We ran r²SCAN+SOC on a MgHfPtPd(110) slab [F-43m, cubic] (4.6 Å thick film) (remark: doubtful: it includes the strain energy of another functional's geometry) and found that its E_surf is 1.47 J/m2.
We ran HSE06 on the (11-20) surface of AuInSb [P3m1] (10.1 Å film) (remark: doubtful: it includes the strain energy of another functional's geometry) and found that its E_surf is 0.54 J/m2.
We ran PET-OMAD-S (machine-learned potential) on a L10 VPt(101) slab (19.8 Å thick film) and found that its E_surf is 2.33 J/m2.
When the (101) surface of Co2ZnAl3 [P4/mmm] (8.2 Å film) is calculated with PET-OMat-S (machine-learned potential), the E_surf is 1.75 J/m2.
We ran MACE-MPA-0 (machine-learned potential) on the (100) surface of HfTi4C5 [I4/m] (10.3 Å film) and found that its E_surf is 2.66 J/m2.
When the (001) surface of Au3Ag2Zn2 [C2/m] (6.3 Å film) is calculated with r2SCAN, the E_surf is 1.21 J/m2.
When a Ga4BAs4Sb(11-20) slab [R3m, rhombohedral] (3.9 Å thick film) is calculated with PBEsol, the E_surf is 0.40 J/m2.
We ran PBEsol on the (100) surface of Au4In2SnSb [I4/mmm] (11.2 Å film) and found that its E_surf is 0.52 J/m2.